Computed values

formula & symmetry & case & functional & remark & result & experiment \\
\hline
CdSe & - & 2D sheet & HSE06@PBE & - & electron affinity 4.47 eV & - \\
rhombohedral ordered KTa0.5Nb0.5O3 & #160 & +2.25% biaxial strain parallel to (0001) & DFT-PBE & - & calculated band gap 2.49 eV & unstrained KTa0.5Nb0.5O3 (alloy): band gap = 3.6 eV \\
tetragonal SrFeCO2 & #123 & - & DFT-PBE & - & formation energy -0.77 eV/atom & - \\
cubic Cs2PtAuF6 & #225 & - & DFT-PBE & - & density of states within about 0.2 eV of the Fermi level 0.180 states/eV per atom & - \\
rhombohedral CoFe & #166 & - & DFT-PBE & - & density 8.398 g/cm³; mean distance to the nearest neighbour 2.512 Å; lattice constant a 2.532 Å; lattice constant c 12.26 Å; shortest distance from Co to another atom 2.512 Å & CoFe (phase not stated): density = 8.3 g/cm³ (Permendur, nominal 50% Co) \\
rock salt ZrN & - & +2% biaxial strain parallel to (001) & vdW-DF-cx & without LO-TO splitting & highest zone-center phonon frequency 515 cm-1 & - \\
rhombohedral ordered PbS0.5Se0.25Te0.25 & #160 & - & MACE-MPA-0 (machine-learned potential) & - & shear modulus (Hill average) 21.76 GPa; Young's modulus (Hill average) 56.07 GPa; elastic constant C11 71.50 GPa; elastic constant C12 26.50 GPa; elastic constant C13 34.60 GPa; elastic constant C33 62.46 GPa & - \\
CrFeO3 & R-3 & -1.2% uniaxial strain along [0001] & rigid-ion Morse (force field) & - & energy relative to the unstrained cell 1.103 meV/atom; uniaxial stress, positive in tension -3.009 GPa & - \\
rhombohedral InGaO3 & #148 & - & r2SCAN+rVV10 & - & lowest optical phonon at the zone centre (negative if imaginary) 138.4 cm⁻¹ & - \\
orthorhombic Na4TlVO4 & #59 & - & PBE+U & - & formation energy -1.67 eV/atom & - \\
tetragonal CoIn3 & #136 & +0.75% biaxial strain parallel to (001) & AM05 & - & density of states within about 0.4 eV of the Fermi level 0.447 states/eV per atom & - \\
spinel CoCr2O4 & Fd-3m & - & PBE+U & - & largest spin moment on one atom 2.964 μB & - \\
tetragonal Cd2ZnTe3 & #119 & - & Stillinger-Weber (force field) & - & bulk modulus 46 GPa & - \\
monoclinic PbWS2Se2 & #10 & under uniaxial strain of +1.6% in the [001] direction & rev-vdW-DF2 & - & energy relative to the unstrained cell 1.304 meV/atom; uniaxial stress, positive in tension 0.988 GPa & - \\
GeBiSbTe4 & - & sheet & AM05 & doubtful & ionization energy 5.06 eV & - \\
tetragonal ordered Hf0.75Zr0.25O2 & #121 & - & DFT-PBE & - & density 9.238 g/cm³; mean distance to the nearest neighbour 2.064 Å & - \\